Simulation summary

Crystal	System	Method	Remark	Relative energy (polar Pca2_1 phase = 0) [meV per formula unit]
m-Hf0.5Zr0.5O2 (space group P21/c) with substitutional Al at 6.25% and Si at 3.12% of cation sites plus charge-compensating vacancies at 1.56% of O sites	zero stress, one Zr15Hf14Al2SiO63 special quasirandom structure (SQS)	HSE06 on r2SCAN+rVV10 geometries	not checked against measurements; the polar phase is strongly distorted	-56.5
Pbcn-phase HfO2 supercell with substitutional doping of 12.5 Y per 100 cations and 6.25 F per 100 anions	zero stress, one Hf28Y4O60F4 special quasirandom structure (SQS)	HSE06 on r2SCAN+rVV10 geometries	not checked against measurements	15.2
m-Hf0.5Zr0.5O2 (space group P21/c) with substitutional Y at 3.12% and Ga at 3.12% of cation sites plus charge-compensating vacancies at 1.56% of O sites	zero stress, one Hf15Zr15YGaO63 special quasirandom structure (SQS)	HSE06 on r2SCAN+rVV10 geometries	not checked against measurements	-59.5
P21/c HfO2 with 6.25% of the cations replaced by Sc and 6.25% by Nb	zero stress, one Hf28Sc2Nb2O64 special quasirandom structure (SQS)	PBEsol	not checked against measurements	-60.6
6.25 cat% Sr-doped t-ZrO2 (P42/nmc) with charge-compensating vacancies on 3.12% of the oxygen sites and dopants filling, one after another, neighboring cation layers normal to the polar-phase b axis	no applied stress or strain, modeled with a Zr30Sr2O62 cell	r²SCAN	the same calculation in r2SCAN+rVV10 missed its lab check	-14.2
tetragonal (P42/nmc) ZrO2 with Ce on 6.25% of the cation sites, with the dopants filling adjacent cation planes in turn, normal to the polar phase's b axis	stress-free, Zr30Ce2O64 cell	r²SCAN	the same calculation in r2SCAN+rVV10 missed its lab check	22.3
tin-doped monoclinic HfO2, S.G. P21/c, 6.25% cation-site doping, 3.12% of O sites vacant and uncompensated	zero stress, one Hf30Sn2O62 special quasirandom structure (SQS)	HSE06 on r2SCAN+rVV10 geometries	not checked against measurements	-47.0
antipolar Hf0.5Zr0.5O2 (orthorhombic, Pbca, No. 61) with cation-site occupancies of 6.25% La and 3.12% Ti and a compensating O-site vacancy fraction of 1.56%	zero stress, one Zr15Hf14La2TiO63 special quasirandom structure (SQS)	HSE06 on r2SCAN+rVV10 geometries	not checked against measurements	-5.4